DFT results

We ran r²SCAN on monoclinic Sc₄Rh₂In₅ in P2/m, No. 10 and found that its colour CIELAB (L*) is 78, its colour CIELAB (a*) is 1, its colour CIELAB (b*) is 5 and its colour CIELAB (C*) is 5.

We ran r²SCAN on ScAuP2 in P4/nmm and found that its colour CIELAB (L*) is 78, its colour CIELAB (a*) is -1, its colour CIELAB (b*) is 7 and its colour CIELAB (C*) is 7.

We ran r²SCAN on rhombohedral Sc₄NiRu₂Sn in R-3m, No. 166 and found that its colour CIELAB (L*) is 69, its colour CIELAB (a*) is 2, its colour CIELAB (b*) is -4 and its colour CIELAB (C*) is 5.

We ran r²SCAN on orthorhombic BaAgZn₂ in Cmcm, No. 63 and found that its colour CIELAB (L*) is 80, its colour CIELAB (a*) is 1, its colour CIELAB (b*) is 2 and its colour CIELAB (C*) is 3.

When cubic V₃Cu₂N in P4₁32, No. 213 is calculated with r²SCAN, the colour CIELAB (L*) is 82, the colour CIELAB (a*) is 1, the colour CIELAB (b*) is 4 and the colour CIELAB (C*) is 4.

We ran r²SCAN on tetragonal AcIrBeN in P4/nmm, No. 129 and found that its colour CIELAB (L*) is 78, its colour CIELAB (a*) is -4, its colour CIELAB (b*) is 13 and its colour CIELAB (C*) is 14.

We ran r2SCAN+rVV10 on WTeSe in C2/m and found that its colour CIELAB (L*) is 65, its colour CIELAB (a*) is 1, its colour CIELAB (b*) is -4 and its colour CIELAB (C*) is 4.

We ran r²SCAN on SrPd12P6 in R-3m and found that its colour CIELAB (L*) is 72, its colour CIELAB (a*) is 4, its colour CIELAB (b*) is 6 and its colour CIELAB (C*) is 7.

When rhombohedral Mg₂Ir₃Si in R-3m, No. 166 is calculated with r²SCAN, the colour CIELAB (L*) is 80, the colour CIELAB (a*) is 0.00, the colour CIELAB (b*) is 1 and the colour CIELAB (C*) is 1.

When Pu2N2Te in I4/mmm is calculated with r²SCAN, the colour CIELAB (L*) is 62, the colour CIELAB (a*) is 0.00, the colour CIELAB (b*) is -3 and the colour CIELAB (C*) is 3.

When orthorhombic Ba₃In₁₁ in Immm, No. 71 is calculated with r²SCAN, the colour CIELAB (L*) is 84, the colour CIELAB (a*) is 0.00, the colour CIELAB (b*) is -2 and the colour CIELAB (C*) is 2.

We ran r2SCAN+rVV10 on tetragonal AuSn₅Se₄ in I4/mmm, No. 139 and found that its colour CIELAB (L*) is 84, its colour CIELAB (a*) is -2, its colour CIELAB (b*) is 1 and its colour CIELAB (C*) is 3.